DFT results

formula, case, method, remark, result
Tl + Pb system (two neutral atoms in free space), "lowest electronic state found, unrestricted calculation", scalar-relativistic r2SCAN, -, difference between the numbers of majority- and minority-spin electrons at 1 Å 1; difference between the numbers of majority- and minority-spin electrons at 1.1 Å 1; difference between the numbers of majority- and minority-spin electrons at 1.2 Å 1; difference between the numbers of majority- and minority-spin electrons at 1.3 Å 1; difference between the numbers of majority- and minority-spin electrons at 1.4 Å 1; difference between the numbers of majority- and minority-spin electrons at 1.5 Å 1
V + Ga system (two neutral atoms in free space), "lowest electronic state found, unrestricted calculation", scalar-relativistic Hartree-Fock, unlike r2SCAN's, difference between the numbers of majority- and minority-spin electrons at 0.9 Å 4; difference between the numbers of majority- and minority-spin electrons at 1.4 Å 6; difference between the numbers of majority- and minority-spin electrons at 1.5 Å 6
In + Ba system (two neutral atoms in free space), "lowest electronic state found, unrestricted calculation", scalar-relativistic CCSD(T), unlike r2SCAN's, difference between the numbers of majority- and minority-spin electrons at 0.6 Å 3; difference between the numbers of majority- and minority-spin electrons at 0.9 Å 3
an isolated pair of neutral Ru and Os atoms, "lowest electronic state found, spin-unrestricted", scalar-relativistic CCSD(T), unlike r2SCAN's, difference between the numbers of majority- and minority-spin electrons at 1.6 Å 0.00; difference between the numbers of majority- and minority-spin electrons at 1.8 Å 0.00; difference between the numbers of majority- and minority-spin electrons at 2 Å 0.00
In + Hg system (two neutral atoms in free space), "lowest electronic state found, unrestricted calculation", scalar-relativistic r2SCAN, "spin-contaminated, so the true ground state's may differ", difference between the numbers of majority- and minority-spin electrons at 0.6 Å 1
Zr + Ag system (two neutral atoms in free space), "lowest electronic state found, unrestricted calculation", scalar-relativistic LDA, unlike r2SCAN's, difference between the numbers of majority- and minority-spin electrons at 0.4 Å 1
Sb + Tl system (two neutral atoms in free space), "lowest electronic state found, unrestricted calculation", scalar-relativistic MP2, unlike r2SCAN's, difference between the numbers of majority- and minority-spin electrons at 2.2 Å 0.00
Ti + Hf system (two neutral atoms in free space), "lowest electronic state found, unrestricted calculation", scalar-relativistic Hartree-Fock, unlike r2SCAN's, difference between the numbers of majority- and minority-spin electrons at 0.8 Å 0.00; difference between the numbers of majority- and minority-spin electrons at 1.3 Å 2; difference between the numbers of majority- and minority-spin electrons at 1.4 Å 2; difference between the numbers of majority- and minority-spin electrons at 1.5 Å 2; difference between the numbers of majority- and minority-spin electrons at 1.6 Å 2; difference between the numbers of majority- and minority-spin electrons at 2 Å 6
Be + Zr system (two neutral atoms in free space), "lowest electronic state found, unrestricted calculation", scalar-relativistic r2SCAN, -, difference between the numbers of majority- and minority-spin electrons at 0.1 Å 4; difference between the numbers of majority- and minority-spin electrons at 0.125 Å 2; difference between the numbers of majority- and minority-spin electrons at 0.15 Å 2; difference between the numbers of majority- and minority-spin electrons at 0.25 Å 2; difference between the numbers of majority- and minority-spin electrons at 0.3 Å 2; difference between the numbers of majority- and minority-spin electrons at 0.35 Å 2
Mg + K system (two neutral atoms in free space), "lowest electronic state found, unrestricted calculation", scalar-relativistic r2SCAN, -, difference between the numbers of majority- and minority-spin electrons at 0.125 Å 1; difference between the numbers of majority- and minority-spin electrons at 0.15 Å 1; difference between the numbers of majority- and minority-spin electrons at 0.2 Å 1; difference between the numbers of majority- and minority-spin electrons at 0.25 Å 1; difference between the numbers of majority- and minority-spin electrons at 0.3 Å 1; difference between the numbers of majority- and minority-spin electrons at 0.35 Å 1
Mn + Ba system (two neutral atoms in free space), "lowest electronic state found, unrestricted calculation", scalar-relativistic MP2, unlike r2SCAN's, difference between the numbers of majority- and minority-spin electrons at 2.6 Å 5
an isolated pair of neutral N and Sc atoms, "lowest electronic state found, spin-unrestricted", scalar-relativistic Hartree-Fock, unlike r2SCAN's, difference between the numbers of majority- and minority-spin electrons at 0.125 Å 2; difference between the numbers of majority- and minority-spin electrons at 0.15 Å 2; difference between the numbers of majority- and minority-spin electrons at 0.2 Å 2; difference between the numbers of majority- and minority-spin electrons at 0.25 Å 2; difference between the numbers of majority- and minority-spin electrons at 0.3 Å 2; difference between the numbers of majority- and minority-spin electrons at 0.35 Å 2
an isolated pair of neutral P and Ta atoms, "lowest electronic state found, spin-unrestricted", scalar-relativistic r2SCAN, -, difference between the numbers of majority- and minority-spin electrons at 1.3 Å 4; difference between the numbers of majority- and minority-spin electrons at 1.4 Å 4
an isolated pair of neutral He and Y atoms, "lowest electronic state found, spin-unrestricted", scalar-relativistic r2SCAN, "spin-contaminated, so the true ground state's may differ", difference between the numbers of majority- and minority-spin electrons at 1.8 Å 1; difference between the numbers of majority- and minority-spin electrons at 2 Å 1; difference between the numbers of majority- and minority-spin electrons at 2.2 Å 1; difference between the numbers of majority- and minority-spin electrons at 2.4 Å 1; difference between the numbers of majority- and minority-spin electrons at 2.6 Å 1; difference between the numbers of majority- and minority-spin electrons at 2.8 Å 1
an isolated pair of neutral Ti and Kr atoms, "lowest electronic state found, spin-unrestricted", scalar-relativistic LDA, unlike r2SCAN's, difference between the numbers of majority- and minority-spin electrons at 2 Å 2
Co + Mo system (two neutral atoms in free space), "lowest electronic state found, unrestricted calculation", scalar-relativistic PBE0, unlike r2SCAN's, difference between the numbers of majority- and minority-spin electrons at 0.6 Å 3